First-principles data

crystal, case, functional, remark, adsorption energy E_ads before reaction (negative = exothermic) [eV]
β-Si3N4(0001) with 6.0 × 10¹⁴ F/cm² and 6.0 × 10¹⁴ NH/cm², "etch step (*N)2SiF2 + H2O(g) → (*N)SiF2(OH) + *NH (H2O breaking the Si-N back bond; once the site has reacted with 1 HF; the site also has a dative bond to *NH2), 1.50 nm² cell", HSE06-D3(BJ)//r2SCAN+rVV10, not checked against measurements, -0.37